{"compound": "ordered Ag3In0.5Al0.5", "space_group": "R-3, No. 148", "system": "Mg substitutional on In, 1 in 4", "method": "HSE06", "remark": "doubtful", "energy of substitution [eV]": -0.24}
{"compound": "Nb2Ta4C3", "space_group": "P31m, No. 157", "system": "neutral interstitial N, 27-atom cell", "method": "r²SCAN+SOC", "DOS within ~0.4 eV of EF [states/eV per atom]": 0.317}
{"compound": "Ba4CuZn", "space_group": "P4/mmm", "system": "(101) surface, 11.5 Å film", "method": "optB86b-vdW", "remark": "doubtful: it includes the strain energy of another functional's geometry", "surface energy [J/m2]": 0.50}
{"compound": "CuNi2Ru2(110) surface", "space_group": "I4/mmm, No. 139", "system": "7.4 Å film", "method": "PET-OMat-S (machine-learned potential)", "surface energy [J/m2]": 2.44}
{"compound": "Cr4GeSe8", "space_group": "F-43m", "system": "neutral Se vacancy (3-fold site), 26-atom cell", "method": "LDA", "DOS within ~0.4 eV of EF [states/eV per atom]": 0.311, "spin polarisation in the vicinity of the Fermi level [%]": 59.96, "net μ_spin per cell [μ_B]": 23.83, "largest on-site spin moment [μ_B]": 3.570}
{"compound": "PtY3Mg3Si2", "space_group": "P31m, No. 157", "method": "LDA", "DOS within ~0.4 eV of EF [states/eV per atom]": 0.405}
{"compound": "Mo4S2Se5Te", "space_group": "Pm", "system": "neutral Te-on-Mo antisite (next to 1 S, 3 Se and 2 Te), 24-atom cell, from the pure elements", "method": "LDA", "formation energy E_f [eV]": 5.10}
{"compound": "KAuC2", "space_group": "P4/mmm", "system": "(110) surface, 6.0 Å film", "method": "BEEF-vdW", "surface energy [J/m2]": 0.20}
{"compound": "ordered Ga0.25Al0.75P0.25As0.75", "space_group": "Pmm2, No. 25", "system": "neutral antisite P on the Ga sublattice, 32-atom cell, from the pure elements", "method": "r²SCAN", "formation energy E_f [eV]": 2.89}
{"compound": "ZnCaO2", "space_group": "Pnma, No. 62", "system": "Ag substitutional on Ca, 1 in 8", "method": "AM05", "net μ_spin per cell [μ_B]": 1, "largest on-site spin moment [μ_B]": 0.313}
{"compound": "Al3Ru6NbTi2(10-10) surface", "space_group": "P-3m1, No. 164", "system": "7.4 Å film", "method": "optPBE-vdW", "DOS within ~0.2 eV of EF [states/eV per atom]": 0.748}
{"compound": "CoFe2B2", "space_group": "P4/mbm, No. 127", "method": "PBEsol+SOC", "DOS within ~0.2 eV of EF [states/eV per atom]": 0.925, "largest on-site spin moment [μ_B]": 1.611, "maximum magnitude of the site-projected orbital moment [μ_B]": 0.033}
{"compound": "SnCa2S4(100) surface", "space_group": "Pbam, No. 55", "system": "14.1 Å film", "method": "HSE06", "calculated direct gap Eg,dir [eV]": 1.758}
{"compound": "Zn3AgAu12", "space_group": "P4/mmm, No. 123", "system": "neutral Au vacancy (site 2 of 5), 32-atom cell", "method": "r²SCAN+SOC", "DOS within ~0.4 eV of EF [states/eV per atom]": 0.284}
{"compound": "Ga4Ag5", "space_group": "I4/mmm, No. 139", "method": "r²SCAN", "DOS within ~0.2 eV of EF [states/eV per atom]": 0.287}
{"compound": "ordered PdTe0.5SeS0.5(100) surface", "space_group": "P21, No. 4", "system": "12.2 Å film", "method": "HSE06", "calculated band gap [eV]": 0.00}